Simulation summary

With derived from G₀W₀@r2SCAN, we obtain for orthorhombic K2P3 [Fmmm] a computed absolute deviation of the G₀W₀ quasiparticle gap from 2.3 eV of 0.36 eV. With derived from G₀W₀@r2SCAN, we obtain for Sr2Cd3O5 [R3m] (start: r²SCAN) a computed absolute deviation of the G₀W₀ quasiparticle gap from 2.3 eV of 0.14 eV. Calculations on Lu2CCl2 [R-3m] with derived from G₀W₀@r2SCAN yield a computed absolute deviation of the G₀W₀ quasiparticle gap from 2.3 eV of 0.35 eV.